Computed values

elemental silicon (Si) in I4/mmm
functional: GGA-PBEsol
DOS within ~0.2 eV of EF: 0.406 states/eV per atom

IrSnTe4 in P2/m
functional: r2SCAN+rVV10
formation enthalpy: -0.3 eV per atom

Al5Ni2RhCo2 in Amm2, +1% biaxial strain in the (010) plane
functional: r²SCAN
remark: doubtful: the k-mesh, or the interpolation on it, may be too coarse
DOS within ~0.2 eV of EF: 0.518 states/eV per atom

ZnEu in Pnma, on the lattice of EuAg
functional: HSE12s
DOS within ~0.4 eV of EF: 0.750 states/eV per atom
spin polarization P close to the Fermi level: 22.46 %
maximum local spin moment: 7.101 μB

dipalladium silicide (Pd2Si) in P6_3/mmc
functional: r²SCAN
DOS within ~0.2 eV of EF: 0.413 states/eV per atom

yttrium triiodide (YI3), two-dimensional (2D) nanosheet, on the lattice of NpI3
functional: PBEsol+U
ionization potential: 5.9 eV

Ge2O3H2 in R-3
functional: r2SCAN+D3(BJ)
average volume per atom: 13 Å^3/atom

SiC2N4 in Pn-3m, +3.6% biaxial strain in the (111) plane
functional: TASK
lowest photon energy hν with α ≥ 10 μm⁻¹: 5.615 eV
R(589 nm): 5.426 %
index of refraction n for 589 nm light: 1.607
absorption index k at 589 nm: 0.000
index of refraction n for 193 nm light: 1.929
absorption index k at 193 nm: 1.289